First-principles data

CHGNet 0.3.0 (machine-learned potential) gives AlIn2P3 (No. 164) ((0001) plane strained biaxially by -2%) an energy relative to the unstrained structure of 4.056 meV atom⁻¹ and a mean biaxial stress (tension positive) of -1.756 GPa.
DFT (PBEsol) gives Al3PSb2 (No. 44) (remark: without LO-TO splitting) a highest optical phonon frequency at Γ of 410 cm-1.
DFT (PBEsol) predicts that Mg3N2 (R-3c) (+1% uniaxial strain along [0001]) has a lowest optical-branch frequency at the BZ center (negative for an imaginary mode) of 221.3 cm-1, a direction-averaged lattice contribution to the thermal conductivity at 300 K of 14.71 W/(m K), a κph(300 K) perpendicular to the c axis of 14.21 W/(m K), a lattice thermal conductivity parallel to c (300 K) of 15.70 W/(m K) and a mean phonon thermal conductivity κph at 300 K, excluding phonon-isotope scattering of 15.35 W/(m K).
BEEF-vdW gives MgHfRuCu (F-43m) a heat of formation of -0.25 eV/atom.
DFT (PBEsol) gives TiSi4C5 (Imm2) an electron effective mass of 0.38 m0.
LDA (VWN) gives TiSiC2 (No. 160) a hole eff. mass (directional harmonic avg.) of 1.374 m0.
PET-OMat-S (machine-learned potential) predicts that ZnCu4Hf (No. 216) has a longitudinal sound velocity vl (polycrystalline) of 4.546 km s⁻¹, a vt (polycrystal) of 2.369 km s⁻¹ and a Debye temperature from elastic constants of 329.7 K.
DFT (PBEsol) predicts that PtAl2BaSi (No. 107) (remark: without LO-TO splitting) has a highest optical phonon frequency at Γ of 317 cm-1.